First-principles data

Within r²SCAN with HSE06 band edges, interstitial palladium (Pd_i) in magnesium oxide is found to have a unpaired electrons (charge +3) of 1, a unpaired electrons (charge +2) of 0.00, a unpaired electrons (charge +1) of 1 and a unpaired electrons (charge 0) of 0.00.

Within r2SCAN meta-GGA, the (10-10) surface plane of hexagonal YRhIn (P-62m) (Y-terminated, with Rh beneath) is found to have a tensile surface stress averaged over directions of 0.9 N/m.

Co on In's site in CdIn4As4S (R3m) (site 3a at 0 0 0.2) was studied in r²SCAN+rVV10 with HSE06 band edges, where its unpaired electrons (charge 0) equals 2 and its unpaired electrons (charge -1) equals 3.

The (100) surface of Ti2Ta2C3 (C2/m) (ending in half a plane of C over Ta) was studied in r2SCAN meta-GGA, where its tensile surface stress averaged over directions equals 1.8 N/m.